DFT results

r2SCAN+rVV10 gives the reaction O-H* + TiCp2Me2 → O-Ti(C5H5)2Me* + CH4 (first ligand exchange) on hydroxylated anatase TiO2(001), with 4.7 terminal OH per nm² (1.28 nm² cell) a length of the new Ti-O bond in the product of 1.98 Å.